Calculated properties

aqueous [Ag(C10H12N2O8)(H2O)]³⁻, trigonal prismatic, singlet, ligand bound by 2 amine N and 3 carboxyl O; ligand, in any protonation state: ethylenediaminetetraacetate
functional: B3LYP-D4/C-PCM with 12 explicit outer waters
mean bond length from Ag to the ligand's amine N: 2.492 Å
mean bond length from Ag to the ligand's carboxyl O: 2.615 Å
mean bond length from Ag to water: 2.524 Å
number of hydrogen bonds donated to the outer waters: 1
number of hydrogen bonds accepted from the outer waters: 14